Calculated properties

OsBeB3 (R3m) by r2SCAN → mean atomic volume 8.5 Å3/atom
MnFe2Sb2O10 (C2) by r²SCAN+U → mean atomic volume 10.7 Å3/atom